At the PBE level, a two-dimensional crystal of HfPtS₂Te₂ (+2% uniaxial strain in its plane, at right angles to a shortest lattice vector) shows an electronic density of states near the Fermi level (within about 0.2 eV) of 0.227 states/eV per atom.
At the PBE level, a two-dimensional crystal of VPtS₂Se₂ (on the lattice of VSnS2Se2) shows an electronic density of states near the Fermi level (within about 0.2 eV) of 0.366 states/eV per atom, a spin polarization near the Fermi level of 80.54 % and a maximum local spin moment of 1.164 μ_B.
At the PBE level, ordered Zr₀.₂Ti₀.₈N (I4/m, tetragonal) (-2.4% uniaxial strain along [100]) shows an electronic density of states near the Fermi level (within about 0.2 eV) of 0.422 states/eV per atom, a strain energy per atom of 9.336 meV per atom and a uniaxial stress (+ tensile, − compressive) of -12.44 GPa.
According to PBEsol, CuCo₂MnGe₂ (P3̄m1, trigonal) (+6.75% shear strain between [1-100] and [0001]) has an electronic density of states near the Fermi level (within about 0.2 eV) of 0.787 states/eV per atom, a spin polarization near the Fermi level of -17.56 %, a maximum local spin moment of 2.807 μ_B, a strain energy per atom of 5.569 meV per atom and a tangential stress of 2.326 GPa.
According to TPSS, CoPtNi₂Si₄ (Pm, monoclinic) has an electronic density of states near the Fermi level (within about 0.2 eV) of 0.269 states/eV per atom.
At the SCAN level, Pt₂Pd₂GeSi₃ (Pm, monoclinic) shows an electronic density of states near the Fermi level (within about 0.2 eV) of 0.248 states/eV per atom.
At the LDA level, RuIrCuAg (P4mm, tetragonal) shows an electronic density of states near the Fermi level (within about 0.2 eV) of 0.613 states/eV per atom and a mean carrier speed at the Fermi energy of 4.364 10⁵ m/s.
According to PBEsol, SnNiPF (P4/mmm, tetragonal) (at 4 GPa) has an electronic density of states near the Fermi level (within about 0.2 eV) of 0.986 states/eV per atom, a mean carrier speed at the Fermi energy of 2.436 10⁵ m/s, a spin polarization near the Fermi level of -78.42 % and a maximum local spin moment of 0.657 μ_B.
According to WC, PbSnAs₂ (P6̄m2, hexagonal) (on the lattice of PbSnSb2) (remark: doubtful) has an electronic density of states near the Fermi level (within about 0.2 eV) of 0.391 states/eV per atom.
According to BLYP, ZrTaTi2Si4 (Pmmm) has an electronic density of states near the Fermi level (within about 0.2 eV) of 0.547 states/eV per atom.
According to LDA, breithauptite (nickel monoantimonide) has an electronic density of states near the Fermi level (within about 0.2 eV) of 0.479 states/eV per atom and a mean carrier speed at the Fermi energy of 6.421 10⁵ m/s.
According to LAK, HfZrTiN₃ (P3m1, trigonal) (+2.4% biaxial strain in the (0001) plane) has an electronic density of states near the Fermi level (within about 0.2 eV) of 0.354 states/eV per atom.
According to PBE+D3(BJ), InAs (P4/nmm) (remark: doubtful) has an electronic density of states near the Fermi level (within about 0.2 eV) of 0.196 states/eV per atom, a ħω_p,c of 2.119 eV and a ρ0 × λ (∥ c) of 47.79 10⁻¹⁶ Ω m².
At the PBEsol level, BiSb₃SeTe₅ (Imm2, orthorhombic) (-0.75% biaxial strain in the (001) plane) shows an electronic density of states near the Fermi level (within about 0.2 eV) of 0.611 states/eV per atom, a strain energy per atom of 1.075 meV per atom and an average in-plane normal stress (+ tensile, − compressive) of -0.522 GPa.
At the MS2 level, CsCl-type ZrRu shows an electronic density of states near the Fermi level (within about 0.2 eV) of 0.260 states/eV per atom and a mean carrier speed at the Fermi energy of 8.049 10⁵ m/s.
At the PBE+D3(BJ) level, TaTi₂S₄Se₂ (P3̄m1, trigonal) shows an electronic density of states near the Fermi level (within about 0.2 eV) of 0.343 states/eV per atom.
According to PBE, ordered In₀.₇₅Ga₀.₂₅ (Cmmm, orthorhombic) has an electronic density of states near the Fermi level (within about 0.2 eV) of 0.436 states/eV per atom.
At the PBE level, BaRu2P2 (I4/mmm) shows an electronic density of states near the Fermi level (within about 0.2 eV) of 0.323 states/eV per atom.
According to r2SCAN, Rb₂OsCl₃Br₃ (Fmm2, orthorhombic) has an electronic density of states near the Fermi level (within about 0.2 eV) of 0.348 states/eV per atom, a spin polarization near the Fermi level of -99.93 % and a maximum local spin moment of 1.541 μ_B.
At the WC level, YZrS2 (R-3m) (at 9 GPa) shows an electronic density of states near the Fermi level (within about 0.2 eV) of 0.440 states/eV per atom and a mean carrier speed at the Fermi energy of 7.770 10⁵ m/s.
At the LDA level, ordered CeSi₀.₅Ge₀.₅ (Pmn2₁, orthorhombic) shows an electronic density of states near the Fermi level (within about 0.2 eV) of 2.929 states/eV per atom, a spin polarization near the Fermi level of 36.77 % and a maximum local spin moment of 0.351 μ_B.
According to LDA, Co₃Pb₂ (R3̄m, rhombohedral) has an electronic density of states near the Fermi level (within about 0.2 eV) of 1.478 states/eV per atom, a spin polarization near the Fermi level of -56.27 % and a maximum local spin moment of 1.144 μ_B.
At the LDA level, a two-dimensional crystal of TaWSe₄ shows an electronic density of states near the Fermi level (within about 0.2 eV) of 0.567 states/eV per atom.
At the LDA level, Ta₂NbN₃ (P6̄, hexagonal) (remark: doubtful) shows an electronic density of states near the Fermi level (within about 0.2 eV) of 0.104 states/eV per atom.